{"formula": "Mn3Co3AsP2", "sg": "P-62m, #189", "xc": "PET-OMat-S (machine-learned potential)", "remark": "without LO-TO splitting", "highest zone-center phonon [cm⁻¹]": 401}
{"formula": "chalcopyrite MgSiAs2", "sg": "I-42d", "xc": "PET-OMat-S (machine-learned potential)", "remark": "without LO-TO splitting", "highest zone-center phonon [cm⁻¹]": 377}
{"formula": "Al2AsSb", "sg": "P-4m2", "xc": "PET-MAD-S 1.6 (machine-learned potential)", "remark": "without LO-TO splitting", "highest zone-center phonon [cm⁻¹]": 238}
{"formula": "TiGaSb", "sg": "Fdd2, #43", "xc": "MACE-MPA-0 (machine-learned potential)", "remark": "without LO-TO splitting", "highest zone-center phonon [cm⁻¹]": 195}
{"formula": "InB3P4", "sg": "P-43m, #215", "xc": "RPBE+D3", "remark": "without LO-TO splitting", "highest zone-center phonon [cm⁻¹]": 642}
{"formula": "Cr4C3N", "sg": "Pm-3m, #221", "xc": "SevenNet-0 (machine-learned potential)", "remark": "not the ground state; without LO-TO splitting", "highest zone-center phonon [cm⁻¹]": 408}
{"formula": "Na4CuTl3", "sg": "P-4m2", "xc": "DFT-PBEsol", "remark": "without LO-TO splitting", "highest zone-center phonon [cm⁻¹]": 209}
{"formula": "ordered Sn0.5Ge0.5Te", "sg": "R-3m, #166", "case": "ε_biax = +2.4% in the (0001) plane", "xc": "DFT-PBEsol", "remark": "without LO-TO splitting", "highest zone-center phonon [cm⁻¹]": 136}
{"formula": "Th3Si2", "sg": "P4/mbm, #127", "xc": "DFT-PBEsol", "remark": "without LO-TO splitting", "highest zone-center phonon [cm⁻¹]": 345}
{"formula": "Hf3Al5", "sg": "Pmmm", "xc": "MACE-MPA-0 (machine-learned potential)", "remark": "without LO-TO splitting", "highest zone-center phonon [cm⁻¹]": 323}
{"formula": "ordered Mg0.5Zn0.5Se", "sg": "P3m1, #156", "xc": "DFT (LDA)", "remark": "without LO-TO splitting", "highest zone-center phonon [cm⁻¹]": 301}
{"formula": "ilmenite-type zinc metasilicate", "sg": "R-3, #148", "xc": "DFT-PBE", "remark": "without LO-TO splitting", "highest zone-center phonon [cm⁻¹]": 750}